Calculated properties

formula; symmetry; functional; result; lab value
SrMgF4; P21; LAK; "length of lattice vector a 7.441 Å; b 16.934 Å; c-axis lattice parameter 7.817 Å; lattice parameter β 105.08 °"; -
AlB2-type uranium diboride; -; B3LYP; "length of lattice vector a 3.133 Å; c-axis lattice parameter 4.092 Å"; a = 3.136, c = 3.988 Å (AlB2 type)